{"formula": "polar orthorhombic (Pca21) HfO2 with Y on 6.25% of the cation sites and compensating vacancies on 1.56% of the O sites", "case": "(001) film at -2% biaxial strain, one quasi-random Hf30Y2O63 cell, uniform polarization reversal through the tetragonal structure", "xc": "HSE06 on r2SCAN+rVV10 geometries", "remark": "not checked against measurements", "transition-state energy for polarization switching, relative to the initial polar state [meV per formula unit]": 55.6}